- AlN(101̄0) with one NH₂ on each surface Al atom and one H on each surface N atom, Cl atom (in AlClH2N; bonded to Al; accepting 2 H bonds from N) of the adsorbed product of the step N-AlMeCl* + NH3 → N-AlCl(NH2)* + CH4 (earlier: AlMe2Cl monomer binds at N-H and loses Me as CH4), areal coverage of 1.08 per square nanometer: HSE06 ΔSCF on r2SCAN+rVV10 geometries (remark: not checked against measurements; the product may have lower forms) core-level Cl 2p3/2 binding-energy shift (relative to Cl bonded to Al in gaseous AlMe2Cl) -1.99 eV
- hydroxylated monoclinic HfO2(-111), with 2.3 terminal OH and 2.3 bridging OH per nm², Cl atom (bonded to Hf of the surface) of reacted HfCl4 (split into Cl3Hf (on Hf and O) and Cl (on Hf)), coverage 0.76 per nm²: r2SCAN ΔSCF on r2SCAN+rVV10 geometries (remark: not checked against measurements; other products may be lower) Cl 2p3/2 core-level shift with respect to Hf-bound Cl in gaseous HfCl₄ -3.57 eV, Cl 2p3/2 initial-state shift vs. Hf-bound Cl in HfCl₄(g) -2.30 eV, Cl 2p3/2 final-state shift (screening part only) vs. Hf-bonded Cl in HfCl₄(g) -1.27 eV
- clean Ir(111) surface, Cl atom (bonded to 3 Ir of the surface) of reacted SiMe2Cl2 (split into C2H6ClSi (on Ir) and Cl (on Ir)), areal coverage of 0.98 per square nanometer: r2SCAN ΔSCF on r2SCAN+rVV10 geometries (remark: not checked against measurements; other products may be lower) core-level Cl 2p3/2 binding-energy shift (relative to Cl bonded to Si in gaseous SiMe2Cl2, after adding the adsorbate-free surface's work function) -1.48 eV, initial-state part of the Cl 2p3/2 shift (relative to Cl bonded to Si in gaseous SiMe2Cl2, after adding the adsorbate-free surface's work function) 2.20 eV, final-state (screening) part of the Cl 2p3/2 shift (relative to Cl bonded to Si in gaseous SiMe2Cl2, after adding the adsorbate-free surface's work function) -3.68 eV
- bare, unpassivated (0001) surface of the α polymorph of Al₂O₃, Cl atom (in Cl5Si2; bonded to Si; one of 2 alike) of reacted Si2Cl6 (split into Cl5Si2 (on Al and O) and Cl (on Al)), areal coverage of 0.73 per square nanometer: r2SCAN ΔSCF on r2SCAN+rVV10 geometries (remark: not checked against measurements; other products may be lower) Cl 2p3/2 core-level shift with respect to Si-bound Cl in gaseous Si₂Cl₆ -1.95 eV, Cl 2p3/2 initial-state shift vs. Si-bound Cl in Si₂Cl₆(g) -1.08 eV, Cl 2p3/2 final-state shift (screening part only) vs. Si-bonded Cl in Si₂Cl₆(g) -0.87 eV
- hydroxylated (1̄11) face of monoclinic-phase ZrO₂ bearing 4.5 bridging OH groups per square nanometer, Cl atom (in C3H7Cl2Si; bonded to Si, and to Zr of the surface; Cl-Si 2.25 Å, Cl-surface Zr 2.73 Å) of reacted Si(nPr)Cl3 (split into C3H7Cl2Si (on O and Zr) and Cl (on Zr)), areal coverage of 0.75 per square nanometer: r2SCAN ΔSCF on r2SCAN+rVV10 geometries (remark: not checked against measurements; other products may be lower) core-level Cl 2p3/2 binding-energy shift (relative to Cl bonded to Si in gaseous Si(nPr)Cl3) -2.26 eV, initial-state part of the Cl 2p3/2 shift (relative to Cl bonded to Si in gaseous Si(nPr)Cl3) -0.70 eV, final-state (screening) part of the Cl 2p3/2 shift (relative to Cl bonded to Si in gaseous Si(nPr)Cl3) -1.56 eV
- half-monolayer (2×1) phase of O in triply coordinated sites on Mo(110), Cl atom (in Cl2Ti; bonded to Ti) of reacted TiCl4 (split into Cl2Ti (on Mo and O) and 2 × Cl (on Mo)), areal coverage of 0.89 per square nanometer: RPBE ΔSCF on r2SCAN+rVV10 geometries (remark: not checked against measurements; other products may be lower) Cl 2p3/2 core-electron binding energy shift (ΔCEBE) relative to Cl bound to Ti in an isolated TiCl₄ molecule once the adsorbate-free substrate's work function is added -2.61 eV
- clean W(110) surface, Cl atom (in C10H9ClHf; bonded to Hf, and to 2 W of the surface) of reacted HfCp2Cl2 (split into C10H9ClHf (on W), H (on W) and Cl (on W)), areal coverage of 0.88 per square nanometer: r2SCAN ΔSCF on r2SCAN+rVV10 geometries (remark: not checked against measurements; other products may be lower) core-level Cl 2p3/2 binding-energy shift (relative to Cl bonded to Hf in gaseous HfCp2Cl2, after adding the adsorbate-free surface's work function) 0.16 eV, initial-state part of the Cl 2p3/2 shift (relative to Cl bonded to Hf in gaseous HfCp2Cl2, after adding the adsorbate-free surface's work function) 2.77 eV, final-state (screening) part of the Cl 2p3/2 shift (relative to Cl bonded to Hf in gaseous HfCp2Cl2, after adding the adsorbate-free surface's work function) -2.61 eV
- clean Co(0001) surface, Cl atom (bonded to 3 Co of the surface) of the adsorbed product of the step MoOCl4 → MoOCl3* + Cl*, areal coverage of 1.19 per square nanometer: PBEsol ΔSCF on r2SCAN+rVV10 geometries (remark: not checked against measurements; the product may have lower forms) Cl 2p3/2 core-electron binding energy shift (ΔCEBE) relative to Cl bound to Mo in an isolated MoOCl₄ molecule once the adsorbate-free substrate's work function is added -2.04 eV